HfTiZn$_{4}$ (space group No. 216), using the TiNbZn$_{4}$ cell parameters by DFT (LDA) -> net magnetic moment μ 0.23 μ_B/atom
Li2CrOF5 (space group Cm) by TM -> net magnetic moment μ 0.11 μ_B/atom
vanadium(III) oxychloride (space group No. 59) by MS1 -> net magnetic moment μ 0.67 μ_B/atom
PtNiSi (space group F-43m), on the lattice of PtPdSi by hybrid DFT (HSE06) (remark: doubtful) -> net magnetic moment μ 0.00 μ_B/atom